Simulation summary

Hf3Ni3Sb4 (No. 220) / HSE06 / theoretical least direct gap 0.99 eV / theoretical band gap with spin-orbit coupling 0.71 eV / theoretical least direct gap with spin-orbit coupling 0.93 eV
YPS4 (C2/m) / r2SCAN+rVV10 / electron mass within layers 0.80 m_e / electron density of states mass 1.5 m_e / effective density of conduction states at 300 K 4.4e+19 per cm³ / distance to the next conduction band 0.24 eV / hole mass 2.0 m_e / hole mass within layers 1.7 m_e
Th9PuO20 (P-1) / r2SCAN+U / volume 14.5 Å³/atom
Ba2Mg16Zn (No. 160) / r2SCAN / states at the Fermi level 0.49 per eV per atom